Simulation summary

RbI2 (space group I4/mmm)
functional: hybrid DFT (HSE06)
lowest zone-center optical phonon frequency (negative if imaginary): 13.77 cm⁻¹